Ni(001) on top of ZrO2-terminated cubic perovskite-structured BaZrO3(001) | r2SCAN+rVV10 with HSE06 band edges | electron barrier height: 1.75 eV
a-Si0.7Sc0.3O1.85/GaN interface | r2SCAN with hybrid band edges (remark: a learned potential made the glass; this method failed a lab check: barrier for electrons) | conduction band offset (Si0.7Sc0.3O1.85 relative to GaN): 3.34 eV
Ca2Nb2O7 (space group Fd-3m) | DFT (r2SCAN) | rigidity modulus: 101 GPa | tensile modulus: 248 GPa
junction between BiYO3 and Sr0.5Pb0.5HfO3, coherently strained to (001)-oriented Sr0.5Pb0.5HfO3 | a dielectric-dependent hybrid with spin–orbit coupling | VBO (BiYO3 relative to Sr0.5Pb0.5HfO3): 0.242 eV | computed band gap of BiYO3: 3.59 eV | computed band gap of Sr0.5Pb0.5HfO3: 4.27 eV
wurtsalt ZnZrN2, partner: Ag(111), face: (1 0 2) | DFT (r2SCAN) | work of adhesion W_ad on Ag(111) (r2SCAN): 0.91 J/m² | wetting ratio with the silver (111) surface calculated using the r²SCAN meta-GGA: 0.50
CdTe(110)/ScPtSb(110) interface, coincidence cell 2 | r2SCAN+rVV10 | work of separation: 1.01 J/m² | shortest interfacial contact distance: 2.63 Å | interface dipole barrier: 0.0540 eV
TlInSe2(211)/monoclinic Ga2O3(100) interface | r2SCAN+rVV10 | work of separation: 0.470 J/m² | shortest interfacial contact distance: 2.28 Å | interface dipole barrier: 0.262 eV
monolayer WS2 on Hf(0001) | r2SCAN+rVV10 with HSE06 band edges (remark: the sheet didn't stay whole; this method failed a lab check: a barrier's change between two contacts, against spectra) | electron barrier height: 0.838 eV | hole barrier height: 1.23 eV